Computed values

When ordered Cd0.5Zn0.5O (Cm) (starting from monoclinic Cm structure 2) is calculated with HSE, the computed band gap is 1.54 eV.
We ran GGA-PBE on Cs2SiP2 (Ibam) (uniaxially strained by -1.5% along [010]) and found that its computed band gap is 1.31 eV.
We ran GGA-PBEsol on the zirconium titanium vanadium oxide ZrTiV2O8 (Cm) (remark: doubtful: the gap is so narrow that the bands may be crossed or inverted) and found that its computed band gap is 0.13 eV.
When MnFePdNi5 intermetallic (P4/mmm) (under biaxial strain of -2.25% in the (001) plane, other dimensions fixed) is calculated with LDA, the computed band gap is 0.00 eV.